{"compound": "Cu2 Fe1 Ga1 O7 Rh2", "space_group": "R3m", "method": "r2SCAN+U+rVV10", "remark": "the magnetic order is undecided", "net spin moment [Bohr magnetons per atom]": 0.00}
{"compound": "Hf2 O5 Sn1", "space_group": "Pca21", "method": "r2SCAN+rVV10", "net spin moment [Bohr magnetons per atom]": 0.00}
{"compound": "Ca1 Cu1 Fe1 La1 O5", "space_group": "P4mm", "method": "r2SCAN+U", "net spin moment [Bohr magnetons per atom]": 0.00}
{"compound": "CuCoAsO5", "space_group": "P-1", "method": "r2SCAN+U+rVV10", "net spin moment [Bohr magnetons per atom]": 0.00}
{"compound": "MnCo3Al3", "space_group": "R-3m", "method": "r2SCAN", "remark": "the magnetic order is undecided", "net spin moment [Bohr magnetons per atom]": 0.76}
{"compound": "C1 Ge1 Zn1", "space_group": "P1", "method": "r2SCAN", "net spin moment [Bohr magnetons per atom]": 0.00}
{"compound": "Cu1 Ni1 Si2", "space_group": "Immm", "method": "r2SCAN", "net spin moment [Bohr magnetons per atom]": 0.00}
{"compound": "MgTa2N4", "space_group": "P2/c", "method": "r2SCAN", "net spin moment [Bohr magnetons per atom]": 0.00}
{"compound": "PtSnO4(CO2)", "space_group": "P2/m", "method": "r2SCAN+rVV10", "net spin moment [Bohr magnetons per atom]": 0.00}
{"compound": "B1 P5 Si3", "space_group": "C2/m", "method": "r2SCAN+rVV10", "net spin moment [Bohr magnetons per atom]": 0.00}
{"compound": "Al1 Cu1 F7 Sn1", "space_group": "P212121", "method": "r2SCAN+rVV10", "net spin moment [Bohr magnetons per atom]": 0.00}
{"compound": "Co1 Pd1", "space_group": "P-6m2", "experimental value": "Co1 Pd1 (phase not stated): saturation moment per atom 1.16 μB", "method": "OFR2", "net spin moment [Bohr magnetons per atom]": 1.10}
{"compound": "Fe4 O12 Pb1 V2", "space_group": "R3m", "method": "r2SCAN+U", "net spin moment [Bohr magnetons per atom]": 0.00}
{"compound": "Cu1 Na2 O2", "space_group": "Cmc21", "method": "HSE06", "remark": "the magnetic order is undecided", "net spin moment [Bohr magnetons per atom]": 0.20}
{"compound": "Co3 Er2 Fe14", "space_group": "R-3m", "method": "r2SCAN", "remark": "4f moments left out", "net spin moment [Bohr magnetons per atom]": 2.18}
{"compound": "C2 Hf1 Mn2", "space_group": "R-3m", "method": "r2SCAN", "net spin moment [Bohr magnetons per atom]": 0.93}
{"compound": "Te2 Ti1 V1", "space_group": "P63/mmc", "method": "r2SCAN+rVV10", "net spin moment [Bohr magnetons per atom]": 0.00}
{"compound": "FeF3", "space_group": "P63/m", "method": "r2SCAN+U", "net spin moment [Bohr magnetons per atom]": 0.42}
{"compound": "Cr1 Ga2 Ni2", "space_group": "Cmcm", "method": "r2SCAN", "net spin moment [Bohr magnetons per atom]": 0.00}
{"compound": "Pt1 Sr3 Te4", "space_group": "Pmn21", "method": "r2SCAN", "net spin moment [Bohr magnetons per atom]": 0.00}
{"compound": "Ba2RuO6", "space_group": "P21/c", "method": "r2SCAN", "net spin moment [Bohr magnetons per atom]": 0.34}
{"compound": "C3 Ca1 Zr5", "space_group": "C2/m", "method": "r2SCAN", "remark": "the magnetic order is undecided", "net spin moment [Bohr magnetons per atom]": 0.02}
{"compound": "ZnTiN2", "space_group": "P3m1", "method": "r2SCANh", "net spin moment [Bohr magnetons per atom]": 0.00}
{"compound": "Ag4 S1 Se1", "space_group": "P21", "method": "HSE06+D3", "net spin moment [Bohr magnetons per atom]": 0.00}